| Formula | Space group | System | Method | Result |
|---|---|---|---|---|
| KSbN2 | Fd-3m | - | WC | V/N 21.8 A^3/atom |
| LiNbF6 | R-3 | - | HSE06 | calculated min. direct gap 7.428 eV |
| K2N2Cl | C2/m | +2.25% axial strain in the [100] direction | LDA | calculated bandgap 0.00 eV |
| Hg2Mg5S4Se3 | R3m | - | PBEsol | V/N 24.9 A^3/atom |
| MgHg3Se4 | Pc | +2% axial strain in the [001] direction | HSE06 | calculated bandgap 0.56 eV |
| Ni3N2 | R-3c | on the lattice of Cr3N2 | HSE06 | density of states within about 0.2 eV of the Fermi energy 0.368 states/eV per atom |
| Ru2RhNi2Al5 | R-3m | - | SevenNet-l3i5 (machine-learned potential) | heat of formation -0.81 eV atom⁻¹ |
| ScFe2Ga4 | I4/mmm | external pressure of 8 GPa | PBEsol | net magnetic moment μ 0.45 Bohr magnetons per atom |